DFT results

Calculations on tetragonal AlVAs2Br2 (space group I-4m2) (+3% biaxial (001) strain at constant perpendicular cell length) with DFT (PBEsol) (remark: doubtful) yield a mean distance to the closest neighbouring atom of 2.535 Å, a min. V–1NN distance of 2.544 Å and a longest V–neighbour distance in the first coordination sphere of 2.564 Å.